PBEsol+D3(BJ) gives the (100) surface of In₂S₂Se (space group C2) (14.8 Å film) an electron affinity (EA) of 5.44 eV.
PBEsol predicts that the (010) surface of HfTiO4 (space group P21/m) (5.5 Å film) has an electron affinity (EA) of 3.92 eV.
PBE+D3(BJ) gives the (11-20) surface of ZnHgS₂ (space group R3m) (6.0 Å film) an electron affinity (EA) of 4.41 eV.
SCAN predicts that the (001) surface of B1 lithium bromide (13.5 Å film) has an electron affinity (EA) of 1.09 eV.
PBE+rVV10L gives a (010)-oriented slab of AlIn₂ScN₄ (about 8 Å thick (on the ordered crystal's own axes), with Sb for the outermost N) an electron affinity (EA) of 4.42 eV.
PBEsol predicts that the (100) surface of Al₅PAs₄ (space group I-4m2) (8.0 Å film) has an electron affinity (EA) of 4.38 eV.
r2SCAN gives the (0001) surface of beta-silicon nitride (7.3 Å film) an electron affinity (EA) of 3.71 eV. As measured, Si3N4 (amorphous) has an electron affinity of 2.1 eV.
r2SCAN gives the (100) surface of RbO (space group Immm) (4.2 Å film) an electron affinity (EA) of 0.54 eV.
HSE06@PBE predicts that a 2D sheet of In₂SeS (space group P3m1) (2 layers) (remark: doubtful) has an electron affinity (EA) of 4.65 eV.
r2SCAN predicts that the (100) surface of Al₃In₂P₅ (space group Imm2) (8.0 Å film) has an electron affinity (EA) of 3.96 eV.
PBE+D3(BJ) predicts that the (110) surface of Rb₄HCl₃ (space group P4/mmm) (6.5 Å film) has an electron affinity (EA) of 0.83 eV.
PBEsol gives the (001) surface of potassium fluoride (KF) (space group Fm-3m) (8.1 Å film) an electron affinity (EA) of 0.79 eV.
PBE+D3(BJ) gives a 2D sheet of MoSSe (space group P-3m1) (3 layers) (remark: doubtful) an electron affinity (EA) of 3.85 eV.
r2SCAN gives the (11-20) surface of AlGa₃P₂As₂ (space group R3m) (5.9 Å film) an electron affinity (EA) of 4.98 eV.
HSEsol gives the (110) surface of SnS2 (space group I-42d) (5.7 Å film) an electron affinity (EA) of 3.76 eV. In the lab, SnS2 (P-3m1) shows an electron affinity of 4.16 eV (single crystal, 300 K, slight surface contamination, possible band bending, XPS and IPES).
HSE06@PBE predicts that a 2D sheet of orpiment (arsenic trisulfide) (space group P2₁/c) (1 layer) has an electron affinity (EA) of 3.29 eV.